Simulation summary

Mg3Sb2As4 [C2/m, no. 12]; r²SCAN+rVV10; ρ_calc: 4.70 g/cc; energy relative to competing phases: 200 meV per atom; E_coh per atom: 2.83 eV atom⁻¹; N(E_F): 0.04 per eV per atom
ZnMn2SiS5 [I4/mmm, no. 139]; r²SCAN+rVV10; ρ_calc: 3.42 g/cc; energy relative to competing phases: 268 meV per atom; E_coh per atom: 3.91 eV atom⁻¹
LaNdAcMnPO3Te [R-3m, no. 166]; hybrid DFT (HSE06); ρ_calc: 6.69 g/cc; energy relative to competing phases: 89 meV per atom
La2Ni2O5 [C2/c, no. 15]; r²SCAN+U; ρ_calc: 6.89 g/cc; energy relative to competing phases: 92 meV per atom
RbHg2Cd2As3 [Pmmm]; r²SCAN+rVV10; ρ_calc: 7.36 g/cc; energy relative to competing phases: 89 meV per atom; E_coh per atom: 1.95 eV atom⁻¹; N(E_F): 0.06 per eV per atom
Rh2RuTe6 [Pnma, no. 62]; r²SCAN+rVV10; ρ_calc: 8.37 g/cc; energy relative to competing phases: 21 meV per atom; E_coh per atom: 4.14 eV atom⁻¹; N(E_F): 0.32 per eV per atom
CuTaF8 [P-1, no. 2]; r²SCAN+rVV10; ρ_calc: 5.01 g/cc; energy relative to competing phases: 18 meV per atom; E_coh per atom: 4.71 eV atom⁻¹
CaTa2S6 [P-3, no. 147], ISPIN = 1; DFT (r2SCAN); ρ_calc: 4.70 g/cc; E_coh per atom: 5.33 eV atom⁻¹
MnGeN2 [Pmc21, no. 26]; DFT (r2SCAN); ρ_calc: 5.52 g/cc; E_coh per atom: 4.56 eV atom⁻¹ [measured: MnGeN2 (MgGeN2 type, orthorhombic, Pna21): density = 5.15 g/cm³ (hydrostatic displacement in CCl4)]
MgW9O24 [R3]; r²SCAN+U; ρ_calc: 5.35 g/cc; energy relative to competing phases: 76 meV per atom
Hg2GeBi4 [P21/m, no. 11]; r²SCAN+rVV10; ρ_calc: 9.85 g/cc; energy relative to competing phases: 45 meV per atom; E_coh per atom: 2.20 eV atom⁻¹; N(E_F): 0.19 per eV per atom
Pb2TiO5 [Ima2, no. 46]; r²SCAN+rVV10; ρ_calc: 8.33 g/cc; energy relative to competing phases: 28 meV per atom; E_coh per atom: 5.16 eV atom⁻¹